When AlMn₃Rh₄ (Pmmm) is calculated with DFT-r2SCAN, the C44 is 81.8 GPa, the C55 is 115 GPa and the C66 is 116 GPa. We ran r2SCAN+rVV10 on Sr3Au4As2 (C2/m) and found that its lightness (L*) is 73, its colour parameter a* is -2, its b* value is -1 and its CIELAB chroma is 2. When S₄SnSr₂ (Ama2) is calculated with r2SCAN+rVV10, the a-axis hole effective mass is 1.7 m_0, the mh* (∥ b) is 2.4 m_0 and the hole effective mass along [001] is 2.7 m_0. When Cs6SI2Br2 (C2/m) is calculated with DFT-HSE06, the calculated Eg (direct) is 2.67 eV, the calculated band gap including spin-orbit coupling is 2.67 eV and the calculated minimum vertical band gap in the presence of SOC is 2.67 eV. We ran r2SCAN+rVV10 on hydrazine bisborane (Pc) and found that its ΔE(VB1–VB2) is 0.08 eV. We ran DFT-r2SCAN on Al₄Cu₂La₃ (C2/m) and found that its La 5d PDOS at EF (states/eV/La atom) is 0.85, its La 4f PDOS at EF (states/eV/La atom) is 0.095, its Cu 3d PDOS at EF (states/eV/Cu atom) is 0.11 and its Al 3p PDOS at EF (states/eV/Al atom) is 0.53. We ran DFT-r2SCAN on AgO₃Rh (R-3) and found that its minimum rhodium–oxygen bond distance d_min is 1.97 Å and its minimum silver–oxygen bond distance d_min is 2.22 Å. When BiCTi₆ (R-3m) is calculated with DFT-r2SCAN, the interband imaginary permittivity ε″ at 3 eV is 12 and the interband imaginary permittivity ε″ at 5 eV is 9.2.